DFT results

DFT-r2SCAN gives ScAgAu2 (Pmmn) an elastic shear modulus of 35.9 GPa, a Young's modulus E of 98.0 GPa, a Poisson's ratio ν of 0.36, a density ρ of 12.6 g cm⁻³, a bulk modulus (K) of 117 GPa and a universal anisotropy index A^U of 0.94.

r2SCAN shifted to the HSE06 gap gives Ca$_{2}$AgRuO$_{6}$ (calcium silver ruthenium oxide) (R3, #146) a calculated absorption onset energy minus bandgap of 0.05 eV, a threshold energy for direct absorption of 10 per micrometer of 1.12 eV, an α$_{direct}$ at λ = 589 nm of 32 per μm and an ideal PCE at 0.5 μm absorber thickness (direct transitions only) of 31.3 %.

DFT-r2SCAN gives Sr$_{2}$Zn$_{6}$Ge$_{3}$ (strontium zinc germanide) (P$\bar{6}$2m, #189) an unscreened intraband plasma energy of 2.92 eV, a lowest principal unscreened plasma frequency of 1.97 eV, a lowest-energy plasmon of 13.05 eV, a threshold photon energy ħω_ib for interband absorption of 0.43 eV, an opaque-surface solar absorptance α$_{sol}$ of 50 % and a T$_{vis}$ of a 10 nm film of 18 %.

DFT-r2SCAN predicts that Sc$_{2}$CSe (P6$_{3}$/mmc, #194) has an interband contribution to ε$_{2}$ at 0.5 eV of 0.01, an interband contribution to ε$_{2}$ at 0.75 eV of 0.09, an interband contribution to ε$_{2}$ at 1 eV of 3.5, an interband contribution to ε$_{2}$ at 1.25 eV of 5.9, an interband contribution to ε$_{2}$ at 1.5 eV of 6.3 and an interband contribution to ε$_{2}$ at 2 eV of 11.

DFT-r2SCAN predicts that BaCa$_{2}$OsO$_{6}$(O$_{2}$) (P$\bar{1}$, #2) has an electron effective mass at 2° from the a axis of 0.64 mₑ, an effective electron mass in the b direction of 0.91 mₑ and a m$_{e}$* at 2° from the ab-plane normal of 4.9 mₑ.

DFT-r2SCAN predicts that VFeZn$_{2}$ intermetallic (I4/mmm, #139) has an interband contribution to ε$_{2}$ at 3 eV of 15 and an interband contribution to ε$_{2}$ at 5 eV of 10.

r2SCAN+U gives Ca$_{2}$MnAl$_{2}$Si$_{3}$O$_{13}$ (P2$_{1}$/m, #11) an electric field gradient (EFG) V$_{zz}$ at manganese nuclei of 7.73 ×10²¹ V/m², an EFG asymmetry parameter η at the Mn site of 0.49, a Mn quadrupolar coupling magnitude of 61.6 MHz and a highest ν$_{NQR}$(Mn) of 17.7 MHz.

DFT-r2SCAN gives Ti$_{10}$AuSb$_{5}$ (titanium gold antimonide) (I422, #97) a hyperbolic window width of 0.00 eV and an average interband ε₂ between 800 and 2500 nm of 40.